- intermetallic Ni<sub>3</sub>Pd<sub>2</sub>Cu (C2/m): r2SCAN with spin–orbit coupling magnetocrystalline anisotropy constant 0.058 MJ/m³, MAE 0.0090 meV per magnetic atom
- glassy Se-Sb (31 at.% Sb, balance Se): r2SCAN+rVV10 Born effective charge averaged over Sb atoms 2.90 e, Born effective charge averaged over Se atoms -1.30 e
- Ce<sub>2</sub>(CN<sub>2</sub>)N<sub>2</sub> (P-3m1), at 300 K: r2SCAN percentage contribution of four-phonon processes to the scattering of heat-carrying phonons 7
- yttrium cobalt platinum silicide Y<sub>2</sub>CoPt<sub>3</sub>Si<sub>4</sub> (P-4m2): r2SCAN with spin–orbit coupling Co orbital moment for magnetization along the c axis 0.037 Bohr magnetons, orbital moment per Co atom (M ∥ a) 0.048 Bohr magnetons
- cobalt palladium telluride CoPdTe<sub>6</sub> (P-1): r2SCAN net spin moment 0.0 μ_B/atom
- gallium aluminum arsenide GaAl<sub>2</sub>As<sub>3</sub> (Cc), Al<sub>i</sub>: r2SCAN with HSE06 band edges (remark: further charges may be stable) zero-phonon energy for electron capture at a centre of charge +3 1.30 eV, E<sub>rel</sub> (e⁻ capture at q = +3) 0.09 eV, emission maximum assuming radiative electron capture by a center of charge +3 1.21 eV, luminescence band width at 300 K for capture of an electron by the defect with charge +3 0.16 eV
- intermetallic La<sub>2</sub>NiAu (Pmn2<sub>1</sub>), 197Au Mössbauer spectrum: r2SCAN Au Mössbauer ΔE<sub>Q</sub> 2.51 mm/s, principal component of the electric field gradient at the gold site 22.9 ×10²¹ V/m², EFG asymmetry parameter η at the Au site 0.43
- barium platinum oxide Ba<sub>5</sub>Pt<sub>2</sub>O<sub>9</sub> (P321), La<sub>Ba</sub>, site 2d at 1/3 2/3 0.25, in the growth that favours it most: r2SCAN with HSE06 band edges (remark: further charges may be stable) charge-state +1 formation energy (E<sub>F</sub> at the VB maximum) -1.33 eV
- AuGa2Te4 (P-42m): r2SCAN+rVV10 principal component of the electric field gradient at the gold site -8.13 ×10²¹ V/m², EFG asymmetry parameter η at the Au site 0.00, abs(C<sub>Q</sub>) for Au 108 MHz, Au NQR frequency ν<sub>NQR</sub> (highest line) 53.8 MHz
- intermetallic VIrPtZn (P4mm): r2SCAN principal component of the electric field gradient at the iridium site 18.1 ×10²¹ V/m², EFG asymmetry parameter η at the Ir site 0.00
- strontium tantalum oxide Sr<sub>4</sub>Ta<sub>2</sub>O<sub>9</sub> (P6<sub>3</sub>/m), W<sub>Ta</sub>: r2SCAN with HSE06 band edges ZPL energy for hole capture by the 0 charge state 4.25 eV, reorganisation energy λ for hole capture by a centre of charge 0 1.16 eV, average phonon energy ⟨ħω⟩ for hole trapping at a defect of charge 0 68 meV, lower-bound estimate of the Huang–Rhys parameter S for hole trapping in charge state 0 17.0, crossing-point barrier for nonradiative multiphonon hole capture by the center in charge state 0 2.07 eV, PL peak position for radiative hole capture by the 0 charge state 3.09 eV
- intermetallic NiPd<sub>12</sub>Au<sub>6</sub> (R-3), 197Au Mössbauer spectrum: r2SCAN Au Mössbauer ΔE<sub>Q</sub> -0.12 mm/s, principal component of the electric field gradient at the gold site -1.13 ×10²¹ V/m², EFG asymmetry parameter η at the Au site 0.32
- alpha-NaFeO2-type SrHfN<sub>2</sub>, N<sub>i</sub>, in the growth that favours it most: r2SCAN with HSE06 band edges (remark: further charges may be stable) charge-state +2 formation energy (E<sub>F</sub> at the VB maximum) 2.49 eV
- CrGeOS (P1): r2SCAN energy above hull (E<sub>hull</sub>) 375 meV/atom, energy of cohesion 4.22 eV atom⁻¹, mass per unit volume 4.07 g/cc
- Ga<sub>4</sub>SbAs<sub>3</sub> (P-43m), Sb<sub>Ga</sub>: HSE06 (remark: further charges may be stable) ε(2+/+) − E<sub>v</sub> 0.50 eV, E<sub>c</sub> − ε(2+/+) 0.36 eV, ε(+/0) − E<sub>v</sub> 0.72 eV, E<sub>c</sub> − ε(+/0) 0.14 eV
- AuSb<sub>2</sub>S<sub>2</sub> (P2<sub>1</sub>/m), electrons: r2SCAN with spin–orbit coupling (remark: The undoped crystal's own electrons and holes change the coefficient by 10 μV/K or more up to 10²¹ per cm³ at 300 K, up to 10²¹ at 600 K and up to 10²¹ at 900 K, and the second set's often at heavier doping and lower temperature too. Those values, of which some even have their sign reversed, hang on the overlap, and on giving electrons and holes the same relaxation time. r2SCAN can close a real gap. HSE06 gives these bands no gap) thermoelectric power at 900 K and a carrier density of 1e+18 cm⁻³ 5 uV/K, thermoelectric power at 900 K and a carrier density of 1e+19 cm⁻³ 5 uV/K, thermoelectric power at 900 K and a carrier density of 1e+20 cm⁻³ 5 uV/K
- rubidium cerium manganese oxide Rb<sub>2</sub>CeMnO<sub>4</sub> (P2/m): r2SCAN with spin–orbit coupling magnetocrystalline anisotropy constant 0.029 MJ/m³, MAE 0.024 meV per magnetic atom
- interface between TiZn<sub>3</sub> and CdZnTe<sub>2</sub>(001): r2SCAN with HSE06 band edges (remark: this method failed its lab check) electron barrier height 0.61 eV, hole barrier height 0.86 eV
- C<sub>4</sub>H<sub>8</sub>Cl<sub>2</sub>CoO<sub>2</sub> (C2/c), at 300 K: r2SCAN+rVV10 percentage contribution of four-phonon processes to the scattering of heat-carrying phonons 42, percentage contribution of tunneling to thermal conductivity 40
- manganese cobalt zinc carbide MnCo<sub>2</sub>ZnC (P4/mmm): r2SCAN elastic stiffness C66 57.5 GPa
- C-type lutetium oxide, Hf<sub>Lu</sub>, site 8a at 0 0 0, in the growth that favours it most: r2SCAN with HSE06 band edges (remark: further charges may be stable) formation energy (E<sub>F</sub> = E<sub>g</sub>/2) -1.48 eV
- Al<sub>4</sub>SbAs<sub>3</sub> (P-43m), Mn<sub>Al</sub>, in the growth that favours it most: r2SCAN+rVV10 with HSE06 band edges formation energy (E<sub>F</sub> = E<sub>g</sub>/2) 1.16 eV
- Tl2OsBr4Cl2 (C2/m): r2SCAN+rVV10 principal component of the electric field gradient at the osmium site 24.3 ×10²¹ V/m², EFG asymmetry parameter η at the Os site 0.01, abs(C<sub>Q</sub>) for Os 505 MHz, Os NQR frequency ν<sub>NQR</sub> (highest line) 253 MHz
- intermetallic Hf<sub>4</sub>IrAu (P4/mmm): r2SCAN abs(C<sub>Q</sub>) for Au 271 MHz, Au NQR frequency ν<sub>NQR</sub> (highest line) 136 MHz
- K2NiF4-type calcium orthogermanate, Ge<sub>i</sub>, in the growth that favours it most: r2SCAN with HSE06 band edges charge-state +2 formation energy (E<sub>F</sub> at the VB maximum) -0.15 eV, charge-state +1 formation energy (E<sub>F</sub> at the VB maximum) 3.26 eV
- intermetallic CoRh<sub>6</sub>Ga (C2/m): r2SCAN with spin–orbit coupling magnetocrystalline anisotropy constant 0.91 MJ/m³, MAE 0.62 meV per magnetic atom
- TaFeIr2 (P4/mmm): r2SCAN with spin–orbit coupling orbital moment per Fe atom (M ∥ a) 0.059 Bohr magnetons
- intermetallic AuZn<sub>2</sub>Sn<sub>4</sub> (R-3m): r2SCAN principal component of the electric field gradient at the gold site 0.41 ×10²¹ V/m², EFG asymmetry parameter η at the Au site 0.00, abs(C<sub>Q</sub>) for Au 5.46 MHz, Au NQR frequency ν<sub>NQR</sub> (highest line) 2.73 MHz
- Tl<sub>2</sub>MnSiS<sub>4</sub> (P-1): r2SCAN+rVV10 n(S 3p) per atom summed over filled states 4.7, DOS-weighted average of E − E<sub>VBM</sub> over occupied S 3p states -2.67 eV
- LiSi2N3 (Cmc21), Pr on Li's site, in the growth that favours it most: r2SCAN with HSE06 band edges charge-state -3 formation energy (E<sub>F</sub> at the VB maximum) 23.09 eV
- CaZnSiO4·H2O (Cc), at 600 K: r2SCAN percentage contribution of four-phonon processes to the scattering of heat-carrying phonons 8, percentage contribution of tunneling to thermal conductivity 26
- PtCu3Au (C2/c), 197Au Mössbauer spectrum: r2SCAN Au Mössbauer ΔE<sub>Q</sub> -1.56 mm/s, principal component of the electric field gradient at the gold site -13.4 ×10²¹ V/m², EFG asymmetry parameter η at the Au site 0.79